* InGaZnO4 in the amorphous state, O atom (bonded to 3 In and 1 Zn; 2.77 Å from the defect) at interstitial H (charge +1; as a hydroxyl; nearest metals In at 2.6 Å, In at 2.6 Å, In at 2.8 Å, Ga at 3.3 Å and In at 3.3 Å): r2SCAN meta-GGA (remark: not checked against measurements; a learned potential made the glass; without the cell's charged background, about 0.2 eV higher per unit of positive charge; with the core hole its sign may differ) O 1s binding energy shift without final-state effects, relative to the O average in the defect-free film 0.33 eV, change in the atom's initial-state O 1s binding energy on introducing the defect 0.05 eV